GaN, Cd incorporated on the Ga sublattice neighboring Ge incorporated on the Ga sublattice (Cd(Ga)–Ge(Ga)), ground-state configuration in each charge state / DD-r²SCAN (remark: not checked against measurements) / lowest principal value of the elastic dipole (positive if it expands the crystal) (charge +1, Fermi level at the valence band top): 7.5 eV / middle principal value of the elastic dipole (positive if it expands the crystal) (charge +1, Fermi level at the valence band top): 9.4 eV / highest principal value of the elastic dipole (positive if it expands the crystal) (charge +1, Fermi level at the valence band top): 13.2 eV
theta-TaN (P-6m2), Ni incorporated on the Ta sublattice (Ni(Ta)) / r²SCAN (remark: not checked against measurements) / lowest principal value of the elastic dipole (positive if it expands the crystal): -11.8 eV / middle principal value of the elastic dipole (positive if it expands the crystal): -2.8 eV / highest principal value of the elastic dipole (positive if it expands the crystal): -2.8 eV
InP, interstitial Ni atom (Ni(i)), minimum-energy geometry along the jump path / HSE (remark: the same calculation in r2SCAN missed its lab check) / lowest principal value of the elastic dipole (positive if it expands the crystal) (charge 0): 0.2 eV / middle principal value of the elastic dipole (positive if it expands the crystal) (charge 0): 0.2 eV / highest principal value of the elastic dipole (positive if it expands the crystal) (charge 0): 4.1 eV
4H-SiC (P63mc), As incorporated on the Si sublattice neighboring S incorporated on the C sublattice (As(Si)–S(C)), ground-state configuration in each charge state / DD-r²SCAN (remark: the pair may not be bound; not checked against measurements) / lowest principal value of the elastic dipole (positive if it expands the crystal) (charge +3, Fermi level at the valence band top): 8.1 eV / middle principal value of the elastic dipole (positive if it expands the crystal) (charge +3, Fermi level at the valence band top): 21.7 eV / highest principal value of the elastic dipole (positive if it expands the crystal) (charge +3, Fermi level at the valence band top): 22.0 eV
cubic Y2O3 (Ia-3), N on O's site next to a vacancy of O, in the lowest form on its migration path / GGA-PBEsol (remark: a rival form or path lies close; not checked against measurements) / lowest principal value of the elastic dipole (positive if it expands the crystal) (charge -1, Fermi level at the valence band top): 2.8 eV / middle principal value of the elastic dipole (positive if it expands the crystal) (charge -1, Fermi level at the valence band top): 4.2 eV / highest principal value of the elastic dipole (positive if it expands the crystal) (charge -1, Fermi level at the valence band top): 6.8 eV
monoclinic ZrO2 (P21/c), Ga incorporated on the Zr sublattice neighboring Nb incorporated on the Zr sublattice (Ga(Zr)–Nb(Zr)), ground-state configuration in each charge state / r²SCAN (remark: the supercell may bias an open shell's anisotropy; not checked against measurements) / lowest principal value of the elastic dipole (positive if it expands the crystal) (charge -1, Fermi level at the valence band top): -14.5 eV / middle principal value of the elastic dipole (positive if it expands the crystal) (charge -1, Fermi level at the valence band top): -2.7 eV / highest principal value of the elastic dipole (positive if it expands the crystal) (charge -1, Fermi level at the valence band top): -1.2 eV
A-La2O3, Ge incorporated on the La sublattice neighboring Hf incorporated on the La sublattice (Ge(La)–Hf(La)), ground-state configuration in each charge state / DD-r²SCAN (remark: not checked against measurements) / lowest principal value of the elastic dipole (positive if it expands the crystal) (charge +2, Fermi level at the valence band top): -21.2 eV / middle principal value of the elastic dipole (positive if it expands the crystal) (charge +2, Fermi level at the valence band top): -17.3 eV / highest principal value of the elastic dipole (positive if it expands the crystal) (charge +2, Fermi level at the valence band top): 3.5 eV
alpha-Al2O3 (R-3c), C on O's site next to Mg on Al's site, in its lowest form at each charge / r²SCAN (remark: not checked against measurements) / lowest principal value of the elastic dipole (positive if it expands the crystal) (charge +1, Fermi level at the valence band top): 6.1 eV / middle principal value of the elastic dipole (positive if it expands the crystal) (charge +1, Fermi level at the valence band top): 12.3 eV / highest principal value of the elastic dipole (positive if it expands the crystal) (charge +1, Fermi level at the valence band top): 22.8 eV